DFT results

* sulvanite-type Cu$_3$NbS$_4$, +1% uniaxial strain along [001]: DFT-LDA direction-averaged hole mass m$_h$ (harmonic mean) 0.729 m_e, ΔE vs. the undeformed cell 0.639 meV/atom, uniaxial stress (tension positive) 1.036 GPa
* Pb1 Se1 Te2 Zn2 in No. 44: DFT-LDA (remark: doubtful) direction-averaged hole mass m$_h$ (harmonic mean) 0.484 m_e
* Al1 B1 Ba1 F2 O3 in No. 190, -1.5% uniaxial strain along [0001]: DFT (PBEsol) (remark: doubtful) direction-averaged hole mass m$_h$ (harmonic mean) 4.914 m_e
* Ba1 Br2 F2 Mg1 in No. 8: DFT (PBE) (remark: doubtful) direction-averaged hole mass m$_h$ (harmonic mean) 1.188 m_e
* Cl4 Cs1 Sc1 in No. 137: DFT (PBE) direction-averaged hole mass m$_h$ (harmonic mean) 2.027 m_e
* Bi1 Li2 Nb1 O6 in No. 148: PW91 direction-averaged hole mass m$_h$ (harmonic mean) 2.146 m_e
* Ga3 In1 N6 Y2 in No. 157: DFT (PBE) direction-averaged hole mass m$_h$ (harmonic mean) 3.749 m_e
* Ca2 O7 Ta2 in No. 227: revPBE direction-averaged hole mass m$_h$ (harmonic mean) 1.679 m_e
* Na2 O4 W1 in No. 227: DFT (PBEsol) direction-averaged hole mass m$_h$ (harmonic mean) 4.588 m_e
* Hg1 Te4 Zn3 in No. 38, -3% uniaxial strain along [010], other dimensions held: DFT-LDA direction-averaged hole mass m$_h$ (harmonic mean) 0.167 m_e, ΔE vs. the undeformed cell 7.493 meV/atom, uniaxial stress (tension positive) -2.824 GPa
* N1 O1 Ta1 in No. 12, -1.6% biaxial strain in the (001) plane: DFT (PBEsol) direction-averaged hole mass m$_h$ (harmonic mean) 0.940 m_e, ΔE vs. the undeformed cell 10.95 meV/atom, mean in-plane stress σ$_∥$ (positive = tensile) -7.968 GPa
* Pt4 S7 Se1, sheet, +0.5% biaxial strain in its plane: GLLB-SC direction-averaged hole mass m$_h$ (harmonic mean) 0.970 m_e